First-principles data

DFT (r2SCAN) predicts that GaS (space group Fm-3m) has an average DOS within approximately ±0.2 eV of the Fermi level of 0.406 states/eV per atom and a mean Fermi velocity ⟨vF⟩ of 8.693 10⁵ m/s.

hybrid DFT (HSE06) predicts that AuAgK2Rb2P2 (space group Pm) (-1.5% biaxial strain in the (010) plane) has a volume of 29.7 Å³ per atom.